{"formula": "Sr2Al(CO3)F5", "sg": "P21/c", "xc": "DFT (r2SCAN)", "44 component of the elastic stiffness tensor in Voigt notation [GPa]": 17.8, "55 component of the elastic stiffness tensor in Voigt notation [GPa]": 34.6, "66 component of the elastic stiffness tensor in Voigt notation [GPa]": 43.0, "15 component of the elastic stiffness tensor in Voigt notation [GPa]": -2.8, "25 component of the elastic stiffness tensor in Voigt notation [GPa]": 6.2, "35 component of the elastic stiffness tensor in Voigt notation [GPa]": 9.8}
{"formula": "Ac2 Ge2 O7", "sg": "P1", "xc": "DFT (r2SCAN)", "calculated smallest direct band-gap energy Eg,dir [eV]": 4.16, "calculated electronic band gap Eg with SOC included [eV]": 4.09}
{"formula": "Sr2Mg3InSn4 intermetallic", "sg": "P-4m2", "xc": "DFT (r2SCAN)", "partial DOS of Sr 4d states at EF per eV and Sr atom": 0.10, "partial DOS of In 5s states at EF per eV and In atom": 0.20, "partial DOS of In 5p states at EF per eV and In atom": 0.13, "partial DOS of Sn 5s states at EF per eV and Sn atom": 0.041, "partial DOS of Sn 5p states at EF per eV and Sn atom": 0.19}
{"formula": "Fe5Co24 intermetallic", "sg": "I-43m", "xc": "DFT (r2SCAN)", "net spin moment [μB per atom]": 2.0}
{"formula": "B1 F8 N1", "sg": "Pbcm", "xc": "DFT (r2SCAN)", "r2SCAN-calculated gap in the absence of spin-orbit effects [eV]": 4.92}
{"formula": "sodium actinium indium sulfide (NaAc2InS5)", "sg": "Cmc21", "xc": "DFT (r2SCAN)", "calculated bandgap energy [eV]": 1.8}
{"formula": "F1 H1 O1 V1", "sg": "P212121", "xc": "r2SCAN+U", "maximum local spin magnetic moment μ_spin within a sphere [μ_B]": 2.28, "relative energy of the lowest-lying non-altermagnetic spin structure (lowest altermagnet taken as zero) [meV per magnetic atom]": -0.4}
{"formula": "MgZr2Ni9 intermetallic", "sg": "P4/mmm", "xc": "DFT (r2SCAN)", "magnetization [T]": 0.093, "electron spin polarisation at εF [%]": -67}
{"formula": "rubidium nickel palladium sulfide (Rb2NiPd2S4)", "sg": "Fmmm", "xc": "DFT (r2SCAN)", "energy spacing of the two uppermost valence bands [eV]": 0.00}
{"formula": "hafnium sulfide (Hf13S24)", "sg": "P-1", "xc": "DFT (r2SCAN)", "⟨q_Bader⟩(Hf) [e]": 2.15, "⟨q_Bader⟩(S) [e]": -1.17}
{"formula": "vanadium platinum silicide (VPtSi)", "sg": "Pnma", "xc": "r2SCAN shifted to the HSE06 gap", "calculated E_onset − Eg [eV]": 0.07, "direct absorption edge (α = 10 μm⁻¹) [eV]": 0.83, "α at 589 nm (direct transitions only) [per μm]": 61, "photovoltaic efficiency limit of a 0.5 μm film from direct optical transitions [%]": 11.2}
{"formula": "calcium rhodium palladium phosphide (CaRhPdP2)", "sg": "I-4m2", "xc": "DFT (r2SCAN)", "atomic volume [A^3/atom]": 16}